Simulation summary

| Crystal | Symmetry | System | Theory | Remark | Minimum atomic pair distance r_min [Å] |
|---|---|---|---|---|---|
| rock-salt AgCl (0 0 1) surface | - | 8.4 Å film | PBE | doubtful | 2.743 |
| TaW2Mo2 | C2/m | - | r2SCAN | - | 2.726 |
| BiSb3Se3Te3 | Cm | - | PBE | - | 2.716 |
| Na3Ag2Cl5 | C2/m | - | PBE | - | 2.814 |
| ordered Zr0.5Ti0.5Si2 | C2/m | - | PBEsol | - | 2.351 |
| W3Mo2 | C2/m | - | LDA | - | 2.709 |
| Hf2Zr4C3N3 | C2/m | - | PBE | - | 2.258 |
| β-Y2Si2O7 | C2/m | - | PBEsol | - | 1.630 |
| ordered Zr0.5Ti0.5O2 | C2/m | - | PBEsol | - | 1.755 |
| PdNiGeSi | P21 | - | r2SCAN | - | 2.278 |
| FeTaO4 | P21/c | - | r2SCAN | not the ground state | 1.961 |
| GeSiN2O | Cm | - | PBE | - | 1.647 |
| ordered Sn0.5Ge0.5Te | Cm | - | r2SCAN | - | 2.820 |
| YGaAlN3 | P21 | - | PBE | - | 1.891 |
| ordered Sn0.5Ge0.5O2 | P21/c | - | PBEsol | - | 1.861 |
| ordered Hf0.4Zr0.6N | C2/m | - | PBEsol | - | 2.233 |
| NiCu5 | C2/m | - | PBEsol | - | 2.488 |
| ordered Mg0.25Cd0.5Zn0.25S | Cm | - | PBEsol | - | 2.337 |
| ordered Mg0.75Zn0.25O | C2/m | - | PBE | - | 2.117 |
| ordered Zr0.25Ti0.75N | C2/m | - | PBEsol | - | 2.059 |
| YSc5N6 | C2/m | - | PBE | - | 2.201 |
| monoclinic InTaO4 | - | - | r2SCAN | - | 1.891 |
| cubic CsO4Cl (1 1 0) surface | F-43m | 8.6 Å film | PBE | - | 1.460 |
| Mg2MnB6 | C2/m | - | PBEsol | - | 1.716 |
| W5Mo2 | C2/m | - | PBE | - | 2.747 |
| Te2As2S | C2/m | - | PBE | - | 2.480 |
| ordered In0.25Ga0.75As0.75Sb0.25 | Cm | - | PBEsol | - | 2.419 |
| RbBSe3 | P21/c | - | r2SCAN | - | 2.046 |
| TaAsP | C2/m | - | r2SCAN | - | 2.381 |
| Ti2CuAl3 | Cm | - | PBE | - | 2.675 |
| MgSiO3 | C2/m | - | PBE | - | 1.605 |
| La3LuO6 | Cm | - | r2SCAN | - | 2.158 |